Task: estimate the HSE06 on r2SCAN geometries result for an O atom (bonded to 1 Ga and 2 Zn; 2.73 Å from the defect) at interstitial H (charge -1; as H on metal; nearest metals Zn at 1.6 Å, Zn at 1.7 Å, Zn at 2.5 Å, Zn at 3.0 Å and Ga at 3.0 Å) in amorphous Ga-Zn oxide (Ga:Zn = 1:5) (remark: such values missed their lab check; a learned potential made the glass; usually not the lowest form at this charge; includes a lasting rearrangement of the glass).
Answer: ¹⁷O NMR quadrupolar coupling parameter C_Q 4.82 MHz

Q: What does r2SCAN give for an O atom (bonded to 3 Ga at 1.84 to 1.97 Å) in amorphous Ga-Zn mixed oxide with a molar Ga-to-Zn ratio of 5:1 (defect-free, quenched sample 7) (remark: such values missed their lab check; a learned potential made the glass)?
A: The ¹⁷O NMR quadrupolar coupling parameter C_Q is 5.97 MHz and the quadrupolar asymmetry parameter η_Q is 0.05.

Q: What does HSE06 on r2SCAN geometries give for an O atom (bonded to 2 In and 2 Ga; 2.68 Å from the defect) at an O vacancy holding two H (charge +2; as one H on metal and a hydroxyl; the missing O was bonded to 2 In and 2 Ga; nearest metals Ga at 1.7 Å, In at 2.3 Å, In at 2.4 Å, Ga at 2.6 Å and In at 3.5 Å) in In-Ga-Zn oxide (amorphous, 3:2:1 metal atomic ratio) (remark: such values missed their lab check; a learned potential made the glass)?
A: The ¹⁷O NMR quadrupolar coupling parameter C_Q is 3.75 MHz.

Q: What does HSE06 on r2SCAN geometries give for an O atom (bonded to 2 Ga and 1 Zn; 3.17 Å from the defect) at an O vacancy holding one H (charge -1; as H on metal; the missing O was bonded to 2 Ga and 1 Zn; nearest metals Ga at 1.7 Å, Ga at 2.0 Å, Zn at 2.2 Å, Ga at 3.6 Å and Ga at 3.6 Å) in amorphous Ga-Zn mixed oxide with a molar Ga-to-Zn ratio of 1:1 (remark: such values missed their lab check; a learned potential made the glass; metals trap two of the electrons)?
A: The ¹⁷O NMR quadrupolar coupling parameter C_Q is 4.64 MHz.

Q: What does LAK on r2SCAN geometries give for an O atom (bonded to 3 In and 1 Zn; 2.71 Å from the defect) at an O vacancy with one H 3.7 Å away (charge -1; as H on metal; the missing O was bonded to 3 In; the metals nearest to the vacant site are In at 1.9 Å, In at 2.0 Å, In at 2.4 Å, In at 2.7 Å and Zn at 4.0 Å) in amorphous In-Zn mixed oxide with a molar In-to-Zn ratio of 5:1 (remark: such values missed their lab check; a learned potential made the glass; the structure isn't a minimum in HSE06; it may ionize in a larger cell; metals trap two of the electrons, and in HSE06 such forms are almost never as stable as charge +1)?
A: The ¹⁷O NMR quadrupolar coupling parameter C_Q is 3.63 MHz.

Task: estimate the r2SCAN result for an O atom (of a hydroxyl; neighbours Ga at 1.89 Å (which has 5 O), Zn at 1.95 Å (4 O); H at 0.985 Å; 0.99 Å from the defect) at interstitial H (charge -1; as a hydroxyl; nearest metals Zn at 2.4 Å, Zn at 2.5 Å, Ga at 2.5 Å, In at 2.8 Å and Ga at 3.0 Å) in In-Ga-Zn oxide (amorphous, 2:1:3 metal atomic ratio) (remark: such values missed their lab check; a learned potential made the glass; metals trap two of the electrons, and in HSE06 such forms are almost never as stable as charge +1; includes a lasting rearrangement of the glass).
Answer: ¹⁷O NMR quadrupolar coupling parameter C_Q 5.91 MHz and quadrupolar asymmetry parameter η_Q 0.77

Q: What does LAK on r2SCAN geometries give for an O atom (bonded to 2 Ga and 1 Zn; 3.56 Å from the defect) at interstitial H (charge -1; as a hydroxyl; nearest metals Ga at 2.4 Å, Ga at 2.5 Å, Ga at 2.6 Å, Ga at 3.0 Å and In at 3.1 Å) in In-Ga-Zn oxide (amorphous, 1:4:1 metal atomic ratio) (remark: such values missed their lab check; a learned potential made the glass; metals trap two of the electrons, and in HSE06 such forms are almost never as stable as charge +1)?
A: The ¹⁷O NMR quadrupolar coupling parameter C_Q is 4.48 MHz.

Q: What does HSE06 on r2SCAN geometries give for an O atom (bonded to 3 Ga at 1.81 to 2.00 Å) in amorphous In-Ga mixed oxide with a molar In-to-Ga ratio of 1:5 (defect-free, quenched sample 7) (remark: such values missed their lab check; a learned potential made the glass)?
A: The ¹⁷O NMR quadrupolar coupling parameter C_Q is 5.18 MHz.

Q: What does HSE06 on r2SCAN geometries give for an O atom (bonded to 1 In and 3 Zn at 1.94 to 2.24 Å) in amorphous In-Zn mixed oxide with a molar In-to-Zn ratio of 1:2 (defect-free, quenched sample 6) (remark: such values missed their lab check; a learned potential made the glass)?
A: The ¹⁷O NMR quadrupolar coupling parameter C_Q is 3.92 MHz.

Q: What does HSE06 on r2SCAN geometries give for an O atom (bonded to 1 In and 3 Zn; 3.92 Å from the defect) at interstitial H (charge +1; as a hydroxyl; nearest metals Zn at 2.5 Å, Zn at 2.5 Å, Zn at 2.5 Å, Zn at 2.6 Å and Zn at 2.8 Å) in In-Ga-Zn oxide (amorphous, 5:1:6 metal atomic ratio) (remark: such values missed their lab check; a learned potential made the glass; includes a lasting rearrangement of the glass)?
A: The ¹⁷O NMR quadrupolar coupling parameter C_Q is 1.28 MHz.

Task: estimate the LAK on r2SCAN geometries result for an O atom (bonded to 2 Ga and 2 Zn; 2.76 Å from the defect) at interstitial H (charge -1; as a hydroxyl; nearest metals Ga at 2.4 Å, Zn at 2.7 Å, Ga at 2.8 Å, Ga at 3.0 Å and Ga at 3.0 Å) in amorphous Ga-Zn mixed oxide with a molar Ga-to-Zn ratio of 2:1 (remark: such values missed their lab check; a learned potential made the glass; metals trap two of the electrons).
Answer: ¹⁷O NMR quadrupolar coupling parameter C_Q -2.98 MHz

Q: What does HSE06 on r2SCAN geometries give for an O atom (bonded to 3 In and 2 Zn; 3.55 Å from the defect) at interstitial H (charge +1; as a hydroxyl; nearest metals Ga at 2.6 Å, In at 2.6 Å, In at 2.8 Å, In at 3.0 Å and In at 3.3 Å) in In-Ga-Zn oxide (amorphous, 4:1:1 metal atomic ratio) (remark: such values missed their lab check; a learned potential made the glass; the structure isn't a minimum in HSE06; includes a lasting rearrangement of the glass)?
A: The ¹⁷O NMR quadrupolar coupling parameter C_Q is 2.70 MHz.

Q: What does LAK on r2SCAN geometries give for an O atom (bonded to 2 In and 1 Zn; to 3 In and 1 Zn without the defect; 2.62 Å from the defect) at interstitial H (charge -1; as a hydroxyl; nearest metals In at 2.4 Å, In at 2.6 Å, Zn at 2.7 Å, Zn at 2.7 Å and In at 2.8 Å) in amorphous In-Zn mixed oxide with a molar In-to-Zn ratio of 2:1 (remark: such values missed their lab check; a learned potential made the glass; it may ionize in a larger cell; metals trap two of the electrons, and in HSE06 such forms are almost never as stable as charge +1)?
A: The ¹⁷O NMR quadrupolar coupling parameter C_Q is 4.06 MHz.

Q: What does LAK on r2SCAN geometries give for an O atom (bonded to 4 In; 3.87 Å from the defect) at an O vacancy holding one H (charge -1; as H on metal; the missing O was bonded to 4 In; nearest metals In at 2.0 Å, In at 2.5 Å, In at 2.5 Å, Ga at 2.7 Å and In at 3.2 Å) in In-Ga-Zn oxide (amorphous, 10:1:1 metal atomic ratio) (remark: such values missed their lab check; a learned potential made the glass; it may ionize in a larger cell; metals trap two of the electrons, and in HSE06 such forms are almost never as stable as charge +1; includes a lasting rearrangement of the glass)?
A: The ¹⁷O NMR quadrupolar coupling parameter C_Q is -3.64 MHz.

Q: What does LAK on r2SCAN geometries give for an O atom (bonded to 1 In and 2 Ga; to 3 Ga without the defect; 1.51 Å from the defect) at an O vacancy (charge +2; the missing O was bonded to 1 In and 2 Ga; nearest metals Ga at 1.8 Å, In at 1.9 Å, Ga at 2.9 Å, Ga at 3.2 Å and In at 3.7 Å) in amorphous In-Ga mixed oxide with a molar In-to-Ga ratio of 1:1 (remark: such values missed their lab check; a learned potential made the glass)?
A: The ¹⁷O NMR quadrupolar coupling parameter C_Q is 4.90 MHz.

Task: estimate the HSE06 on r2SCAN geometries result for an O atom (bonded to 1 In and 2 Ga; 3.23 Å from the defect) at an O vacancy (charge +2; the missing O was bonded to 3 In; nearest metals In at 2.4 Å, In at 2.6 Å, In at 2.8 Å, In at 2.8 Å and Ga at 2.9 Å) in amorphous In-Ga mixed oxide with a molar In-to-Ga ratio of 3:1 (remark: such values missed their lab check; a learned potential made the glass).
Answer: ¹⁷O NMR quadrupolar coupling parameter C_Q 6.31 MHz